DFT results

rev-vdW-DF2 run on adlayer of atomic Mo on Mo/N-terminated β-Mo2N(001), 1.08 nm² surface supercell (remark: not checked against measurements; the surface itself rearranges; at best metastable in rev-vdW-DF2; lies above a mixture of thinner and denser layers in rev-vdW-DF2) finished: average formation energy per adsorbate at a coverage of 9.3 nm⁻², relative to bulk Mo = 0.98 eV
HSE06-D3(BJ)//r2SCAN+rVV10 run on a-SiO₂ (4.1 OH/nm²), reaction O-H* + MoOF4 → O-MoOF3* + HF at a full inhibitor layer of (dimethylamino)trimethylsilane (bound by SiMe3(NMe2) + H* → SiC3H9* + C2H7N; 2.8 per nm²), 1.45 nm² surface unit cell (remark: not checked against measurements; one patch of a glass that a learned potential made; the slab has a lower form) finished: energy of the adsorbed products relative to the separated reactants = 0.17 eV, net reaction energy with reactants and products at infinite separation = 0.17 eV
optB88-vdW//r2SCAN+rVV10 run on bare C54-phase TiSi₂(001), reaction Ru(chd)(CO)3 → Ru(chd)(CO)2* + CO* (with further changes of bonds; Ru(chd)(CO)3 = tricarbonyl(1,3-cyclohexadiene)ruthenium), 1.57 nm² surface unit cell (remark: not checked against measurements; other bonds change too; the slab has a lower form) finished: energy of the adsorbed products relative to the separated reactants = -3.12 eV
HSE06 (partly with r2SCAN force constants) + T-matrix and Boltzmann transport run on rutile SnO2 (P42/mnm), vacancy on O's site, charge +2, no free-carrier scattering, 1e20 defects/cm³, averaged over directions (remark: the same calculation in r2SCAN missed its lab check on dopants that give free carriers; the defect's scattering is probably a little low; a lower structure may have been missed; this charge state may not be the stable one) finished: κ_lat at 300 K with boundary scattering (L = 20 nm) = 10.3 W m⁻¹ K⁻¹, κ_lat at 300 K with boundary scattering (L = 100 nm) = 17.8 W m⁻¹ K⁻¹, κ_lat at 300 K with boundary scattering (L = 1000 nm) = 26.8 W m⁻¹ K⁻¹
rev-vdW-DF2 run on surface scission of the Ni–CH₃N(CH₃)CHCH(CH₃)O bond, Ni(CH₃N(CH₃)CHCH(CH₃)O)* → Ni* + CH₃N(CH₃)CHCH(CH₃)O*, on NiSi(111) with mixed Ni/Si termination (remark: this method puts whole depositions too far uphill) finished: ΔE_rxn (species adsorbed separately) = -0.18 eV
harmonic transition-state theory on RPBE//rev-vdW-DF2 run on reaction Ru(EtCp)2* → Ru(cyclo[C(CHCH3)CHCHCHCH])(EtCp)* + H* on Al-terminated RuAl(100) (remark: a bond is so stretched that an adsorbate may be little more than its pieces) finished: 300 °C reverse rate constant per site at unit coverages, log10(k/s⁻¹) = -1.7
rev-vdW-DF2 run on Si(001)-2×1 surface without adsorbates, band of the wag of SiH2 bonded to C and Ge (mixed with the rock of CH3 bonded to Si; one mode per cell) at the reacting site after the step SiH3CH3(g) → SiH2CH3* + H* (at neighbouring atoms of two dimers in one row (bare Ge and bare Ge)), 2.4 nm² supercell (remark: the product may have lower forms) finished: ν̃_harm = 645 1/cm
HSE06 on r2SCAN geometries run on amorphous InGaO_x (In/Ga = 3/1), In atom (bonded to 6 O; 2.93 Å from the defect) at interstitial H (charge -1; as a hydroxyl; nearest metals In at 2.7 Å, In at 2.7 Å, In at 2.7 Å, In at 2.8 Å and In at 2.9 Å) (remark: such values missed their lab check, which had only other elements; a learned potential made the glass; it may ionize in a larger cell; metals trap two of the electrons, and in HSE06 such forms are almost never as stable as charge +1) finished: C_Q(¹¹⁵In) = -215 MHz
ωB97M-V//ωB97X-D3(BJ) run on the gas-phase dissociative electron attachment e⁻ + Ga(O2CH)2 → Ga(O2CH) + O2CH⁻ (remark: not checked against measurements) finished: thermochemical threshold at 0 K = -1.18 eV
DFT-r2SCAN run on w-Al₀.₇₅Sc₀.₂₅N with 6.25% O on the anion sublattice and 2.08% compensating vacancies on the cation sublattice, single-domain (0001) epitaxial film, +2% biaxial strain, alloy modeled by one Al₃₅Sc₁₂N₄₅O₃ SQS (remark: not checked against measurements) finished: stress-form piezoelectric constant (e33) = 2.48 C/m2, stress-form piezoelectric constant (e31) = -0.54 C/m2, stress-form piezoelectric constant (e15) = -0.13 C/m2, e31,f = -1.91 C/m2
HSE06-D3(BJ)//r2SCAN+rVV10 run on amorphous TiO2 with 4.1 OH per nm², reaction [C2H5O]* + Ru(tmm)(CO)3 → [C2H5O]Ru(tmm)(CO)2* + CO (Ru(tmm)(CO)3 = tricarbonyl(trimethylenemethane)ruthenium) at a full inhibitor layer of ethanol (bound by EtOH + OH* → C2H5O* + H2O; 4.1 per nm²), 1.46 nm² cell (remark: not checked against measurements; one patch of a glass that a learned potential made) finished: energy of the adsorbed products relative to the separated reactants = 0.59 eV
PBEsol on r2SCAN geometries run on an extra Co atom in amorphous Si2N2O, mean over cells' lowest sites (remark: not checked against measurements; a learned potential made the glass; the guest binds to a flaw of the glass in some cells) finished: (2+/+) defect level above the top of the valence band = 0.06 eV